(V0.125Nb0.875)2O5 (C2/c), random substitutional alloy by r²SCAN -> ΔEf -2.83 eV per atom
NiPt (R-3m), (10-11) surface, ending in half a plane of Ni over Pt by r²SCAN -> work function 5.02 eV